{"compound": "diamond cubic Si", "system": "(Ge_Si–Zn_Si) defect complex, charge 0, spin 1, about Cs symmetry, nucleus: Si with 4 Si at 2.36 Å, 3.83 Å from the atom with the most spin, mean of 2 alike", "method": "DD-PBE0 on HSE06 geometries", "remark": "the ground state is unsure", "N↑ − N↓ in the atom's Voronoi cell [electrons]": 0.034}